Simulation summary

Formula, Symmetry, Case, Theory, Remark, Result
orthorhombic Hf0.5Zr0.5O2 between TiN(111) electrodes with 5.6 more O per nm², -, "O atom (bonded to 2 Ti at 2.22 to 2.26 Å, 2 Hf at 2.26 Å and 1 La at 2.44 Å; bonded to the added La; 1.6 Å into the orthorhombic Hf0.5Zr0.5O2 from the electrode's outer plane that the polarization points towards) at La on Ti's site (0.3 Å outside the electrode's outer plane that the polarization points towards) in a stack", PBEsol ΔSCF on r²SCAN geometries, atoms' shifts narrowly missed their lab check; one small model of the interface; the oxide has a head-to-head domain wall; the shift's zero is unsure by a few tenths of an eV, ΔEB(O 1s) relative to the mean defect-free o-Hf0.5Zr0.5O2 line at 3–5.5 Å from the metal -0.58 eV; initial-state part of the O 1s shift (relative to the mean line 3 to 5.5 Å from the metal in the orthorhombic Hf0.5Zr0.5O2 without the defect) 0.03 eV; final-state (screening) part of the O 1s shift (relative to the mean line 3 to 5.5 Å from the metal in the orthorhombic Hf0.5Zr0.5O2 without the defect) -0.61 eV
In-Ga-O in the amorphous phase (In:Ga at. ratio 1:1), -, "O atom (neighbours Ga at 1.85 Å (which has 5 O), Ga at 1.97 Å (4 O), In at 2.17 Å (5 O), In at 2.54 Å (6 O); 2.48 Å from the defect) at an O vacancy holding two H (charge 0; as two H on metals; the missing O was bonded to 2 In and 2 Ga; nearest metals Ga at 2.2 Å, Ga at 2.2 Å, In at 2.3 Å, In at 2.8 Å and In at 3.4 Å)", r²SCAN ΔSCF, not checked against measurements; a learned potential made the glass, core-electron binding energy shift ΔCEBE of O 1s from the O mean in the defect-free film -0.52 eV
amorphous In-Ga-Zn-O (In:Ga:Zn = 2:1:3), -, "O atom (of a hydroxyl; neighbours Zn at 1.93 Å (which has 5 O), In at 2.10 Å (6 O); H at 0.973 Å; 0.97 Å from the defect) at interstitial H (charge +1; as a hydroxyl; nearest metals Zn at 2.6 Å, Ga at 2.8 Å, In at 2.8 Å, In at 2.8 Å and Ga at 2.9 Å)", r²SCAN ΔSCF, "a learned potential made the glass; includes a lasting rearrangement of the glass; without the cell's charged background, about 0.2 eV higher per unit of positive charge", core-electron binding energy shift ΔCEBE of O 1s from the O mean in the defect-free film 0.53 eV
amorphous SiO2 on β-Ga2O3(-201), -, O atom (bonded to 3 Ga at 1.89 to 1.93 Å; 3.0 Å from the defect's centre; 1.4 Å into the β-Ga2O3 from the interface) at interstitial H (charge -1; 1.1 Å into the β-Ga2O3 from the interface) in a stack, r²SCAN ΔSCF on HSE06 geometries, atoms' shifts narrowly missed their lab check; one small model of the interface; includes a wider rearrangement of the stack; a lower structure may be missing, change in the same atom's O 1s binding energy on introducing the defect -0.22 eV
β-Si3N4(0001) slab terminated by 6.0 NH2 and 6.0 NH per square nanometer of surface, -, "O atom (bonded to C and Hf; one of 4 alike) of intact adsorbed Hf(OEt)4, coverage = 0.67/nm2", PBEsol ΔSCF on r²SCAN+rVV10 geometries, not checked against measurements, "core-level O 1s binding-energy shift (relative to O bonded to C and Hf in gaseous Hf(OEt)4, a mean over 4 such atoms) -1.46 eV"
Si(001) channel with La-doped HfO2/SiO2 as gate dielectric, -, O atom (bonded to 1 P at 1.65 Å and 1 Si at 1.66 Å with an angle of 147°; bonded to the added P; at the Si/SiO2 interface at the channel's lower face) at a Si dangling bond (backed by two Si and one O) with P in place of the Si (charge 0; 0.3 Å into the Si from the Si/SiO2 interface at the channel's lower face) in a stack, HSE06 ΔSCF, atoms' shifts narrowly missed their lab check; one small model of the interface, change in the same atom's O 1s binding energy on introducing the defect 0.13 eV
In-Zn-O in the amorphous phase (In:Zn at. ratio 1:3), -, "O atom (neighbours Zn at 1.94 Å (which has 3 O), Zn at 2.01 Å (4 O), Zn at 2.02 Å (4 O), Zn at 2.15 Å (4 O); 1.52 Å from the defect) at an O vacancy (charge +2; the missing O was bonded to 4 Zn; nearest metals Zn at 1.8 Å, Zn at 1.9 Å, Zn at 2.0 Å, Zn at 2.1 Å and Zn at 3.0 Å)", HSE06 ΔSCF on r²SCAN geometries, "not checked against measurements; a learned potential made the glass; without the cell's charged background, about 0.2 eV higher per unit of positive charge", core-electron binding energy shift ΔCEBE of O 1s from the O mean in the defect-free film 0.60 eV
tetragonal strontium titanate, -, "vanadium-for-titanium substitution, charge +1, atom: O with 1 V at 1.79 Å, 1 Ti at 2.15 Å and 4 Sr at 2.70 to 2.85 Å, 1.8 Å from the defect", r²SCAN ΔSCF, such values missed their lab check, "oxygen 1s core-electron binding energy minus its value at the same site in the defect-free lattice 0.43 eV; O 1s binding energy minus its site-averaged value in the defect-free lattice 0.43 eV; initial-state component of the oxygen 1s XPS chemical shift, referenced to the same crystallographic site in the defect-free host 0.70 eV; final-state relaxation contribution to the O 1s BE shift from the perfect-lattice value at the same site -0.27 eV"
all-amorphous ZrO2-on-Al2O3 stack, -, O atom (bonded to 3 Zr at 2.05 to 2.11 Å; 2.3 Å from the defect's centre; 1.6 Å into the amorphous ZrO2 from the interface) at an O vacancy (charge -1; spin moment 1 μB; 1.9 Å into the amorphous ZrO2 from the interface) in a stack, HSE06 ΔSCF, atoms' shifts narrowly missed their lab check; one small model of the interface; the mean of any spin-split line, change in the same atom's O 1s binding energy on introducing the defect -0.35 eV
monoclinic hafnium oxide, #14, "copper interstitial next to a barium-for-hafnium substitution, charge -3, atom: O with 1 Cu at 1.98 Å, 2 Hf at 2.03 to 2.11 Å, 1 O at 2.55 Å and 1 Ba at 2.59 Å, 2.0 Å from the defect", HSE06 ΔSCF on r²SCAN geometries, such values missed their lab check, oxygen 1s core-electron binding energy minus its value at the same site in the defect-free lattice -1.33 eV; O 1s binding energy minus its site-averaged value in the defect-free lattice -1.59 eV
amorphous In-Ga-Zn-O (In:Ga:Zn = 4:1:1), -, "O atom (neighbours Zn at 1.96 Å (which has 5 O), In at 2.04 Å (5 O), In at 2.06 Å (6 O); 3.15 Å from the defect) at an O vacancy holding one H (charge -1; as H on metal; the missing O was bonded to 3 In; nearest metals In at 1.4 Å, In at 2.2 Å, In at 2.6 Å, In at 3.6 Å and Ga at 3.8 Å)", LAK ΔSCF on r²SCAN geometries, "not checked against measurements; a learned potential made the glass; metals trap two of the electrons, and in HSE06 such forms are almost never as stable as charge +1; includes a lasting rearrangement of the glass; without the cell's charged background, about 0.2 eV higher per unit of positive charge", core-electron binding energy shift ΔCEBE of O 1s from the O mean in the defect-free film -0.80 eV
HZO (HfZrO4), #7, "nitrogen-for-oxygen substitution next to a lanthanum-for-zirconium substitution, polar orthorhombic phase, Hf and Zr in alternate (001) planes, charge +2, on the O site with 2 Hf at 2.04 to 2.13 Å and 1 Zr at 2.17 Å, atom: O with 1 N at 1.48 Å, 2 Hf at 2.11 to 2.78 Å and 1 Zr at 2.35 Å, 1.5 Å from the defect", r²SCAN ΔSCF, such values missed their lab check, "oxygen 1s core-electron binding energy minus its value at the same site in the defect-free lattice 2.66 eV; O 1s binding energy minus its site-averaged value in the defect-free lattice 2.44 eV; initial-state component of the oxygen 1s XPS chemical shift, referenced to the same crystallographic site in the defect-free host 2.65 eV; final-state relaxation contribution to the O 1s BE shift from the perfect-lattice value at the same site 0.01 eV"
α-quartz germanium dioxide, -, "hydrogen interstitial next to the hydrogen interstitial, charge 0, atom: O with 2 Ge at 1.74 to 1.75 Å, 2.2 Å from the defect", HSE06 ΔSCF on r²SCAN geometries, such values missed their lab check, ΔBE(O 1s) vs. defect-free bulk -0.13 eV
4H-SiC with SiO2 films on its polar faces, -, O atom (bonded to 2 Si at 1.59 to 1.64 Å with an angle of 168°; 2.8 Å from the defect's centre; 2.6 Å into the amorphous SiO2 from the interface at the Si face (0001) of 4H-SiC) at a Si dangling bond (backed by three C) with added SH (charge 0; 0.8 Å into the amorphous SiO2 from the interface at the Si face (0001) of 4H-SiC) in a stack, HSE06 ΔSCF, atoms' shifts narrowly missed their lab check; one small model of the interface, change in the same atom's O 1s binding energy on introducing the defect -0.78 eV
all-amorphous HfO2-on-InGaZnO4 stack, -, "O atom (bonded to 1 H at 0.97 Å, 1 Zn at 2.01 Å and 1 In at 2.10 Å; bonded to the added H; 6.7 Å into the amorphous InGaZnO4 from the interface) at interstitial H (charge +1; 6.8 Å into the amorphous InGaZnO4 from the interface) in a stack", HSE06 ΔSCF, atoms' shifts narrowly missed their lab check; one small model of the interface, change in the same atom's O 1s binding energy on introducing the defect 1.87 eV
low-density amorphous InGaZnO4 (4.75 g/cm³), -, "O atom (neighbours Ga at 1.83 Å (which has 4 O), Zn at 1.88 Å (4 O), In at 2.26 Å (5 O); 3.76 Å from the defect) at an O vacancy holding two H (charge 0; as two H on metals; the missing O was bonded to 1 In and 3 Zn; nearest metals Zn at 1.8 Å, In at 1.9 Å, Zn at 2.0 Å, Zn at 3.2 Å and Zn at 3.2 Å)", HSE06 ΔSCF on r²SCAN geometries, not checked against measurements; a learned potential made the glass; includes a lasting rearrangement of the glass, core-electron binding energy shift ΔCEBE of O 1s from the O mean in the defect-free film -0.89 eV
amorphous In-Ga-Zn-O (In:Ga:Zn = 5:1:3), -, "O atom (neighbours Zn at 1.99 Å (which has 3 O), In at 2.13 Å (5 O), In at 2.25 Å (6 O), In at 2.41 Å (5 O); 2.51 Å from the defect) at an O vacancy (charge 0; the missing O was bonded to 2 In and 2 Zn; nearest metals Zn at 1.6 Å, Zn at 1.7 Å, In at 2.0 Å, In at 2.3 Å and Ga at 3.3 Å)", LAK ΔSCF on r²SCAN geometries, not checked against measurements; a learned potential made the glass; the structure isn't a minimum in HSE06, core-electron binding energy shift ΔCEBE of O 1s from the O mean in the defect-free film -0.58 eV
OH-terminated α-cristobalite SiO2(101) bearing 4.9 single Si–OH groups per square nanometer, -, "O atom (in C12H14O3Y; bonded to 2 O) of the adsorbed product of the step O-Y(MeCp)2* + O3 → O-Y(MeCp)(MeCpO3)* (earlier: Y(MeCp)3 binds at O-H and loses MeCp as MeCpH), coverage = 0.61/nm2", HSE06 ΔSCF on r²SCAN+rVV10 geometries, "not checked against measurements; the product may have lower forms; less sure, as electrons probably drifted into a level that the hole pulls down", oxygen 1s core-level binding-energy shift relative to O bonded to 2 O in gaseous O3 -7.46 eV
pristine W(110), -, "O atom (bonded to N, and to W of the surface) of intact adsorbed N2O, coverage = 0.88/nm2", PBEsol ΔSCF on r²SCAN+rVV10 geometries, "not checked against measurements; at best metastable, as a reacted form is lower", ΔBE(O 1s) vs. O bonded to N in N2O(g) (adsorbate-free surface work function Φ added) -6.03 eV
In-Ga-O in the amorphous phase (In:Ga at. ratio 3:1), -, "O atom (of a hydroxyl; neighbours Ga at 1.85 Å (which has 4 O), In at 2.27 Å (6 O), In at 2.40 Å (6 O); H at 0.977 Å; 0.98 Å from the defect) at interstitial H (charge -1; as a hydroxyl; nearest metals Ga at 2.3 Å, In at 2.6 Å, In at 2.8 Å, Ga at 3.0 Å and In at 3.3 Å)", LAK ΔSCF on r²SCAN geometries, "a learned potential made the glass; the structure isn't a minimum in HSE06; it may ionize in a larger cell; metals trap two of the electrons, and in HSE06 such forms are almost never as stable as charge +1; includes a lasting rearrangement of the glass; without the cell's charged background, about 0.2 eV higher per unit of positive charge", core-electron binding energy shift ΔCEBE of O 1s from the O mean in the defect-free film 2.01 eV
Ga-Zn-O in the amorphous phase (Ga:Zn at. ratio 1:2), -, "O atom (of a hydroxyl; neighbours Ga at 1.92 Å (which has 4 O), Zn at 2.03 Å (4 O), Zn at 2.25 Å (5 O); H at 0.982 Å; 0.98 Å from the defect) at an O vacancy holding two H (charge +2; as one H on metal and a hydroxyl; the missing O was bonded to 4 Zn; nearest metals Zn at 1.8 Å, Zn at 1.9 Å, Zn at 2.1 Å, Zn at 2.4 Å and Zn at 3.4 Å)", HSE06 ΔSCF on r²SCAN geometries, "a learned potential made the glass; without the cell's charged background, about 0.2 eV higher per unit of positive charge", core-electron binding energy shift ΔCEBE of O 1s from the O mean in the defect-free film 1.26 eV
SiO2 on strained Si0.75Ge0.25(001) lattice-matched in plane to Si, -, O atom (bonded to 2 Si at 1.64 to 1.66 Å with an angle of 161°; 2.6 Å from the defect's centre; 2.9 Å into the amorphous SiO2 from the interface) at an O vacancy (charge 0; 2.2 Å into the amorphous SiO2 from the interface) in a stack, HSE06 ΔSCF, atoms' shifts narrowly missed their lab check; one small model of the interface; the alloy is an ordered stand-in, O 1s binding energy shift relative to the average inside the defect-free amorphous SiO2 -0.23 eV
rutile (titanium dioxide), -, "vacant titanium site next to a fluorine-for-oxygen substitution, charge -3, atom: O with 2 Ti at 1.81 to 1.82 Å, 2.0 Å from the defect", HSE06 ΔSCF on r²SCAN geometries, such values missed their lab check, ΔBE(O 1s) vs. defect-free bulk -0.28 eV
amorphous Al2O3 on the (001) surface of bixbyite In2O3, -, O atom (bonded to 2 Al at 1.85 to 2.01 Å and 2 In at 2.24 to 2.37 Å; 1.9 Å from the defect's centre; 0.4 Å into the amorphous Al2O3 from the interface) at an O vacancy (charge +2; 0.1 Å into the amorphous Al2O3 from the interface) in a stack, PBEsol ΔSCF on HSE06 geometries, atoms' shifts narrowly missed their lab check; one small model of the interface; includes a wider rearrangement of the stack; includes this model's interface dipole, core-level O 1s binding-energy shift (relative to the mean line inside the bixbyite In2O3 without the defect) 1.73 eV; initial-state part of the O 1s shift (relative to the mean line inside the bixbyite In2O3 without the defect) 1.27 eV; final-state (screening) part of the O 1s shift (relative to the mean line inside the bixbyite In2O3 without the defect) 0.46 eV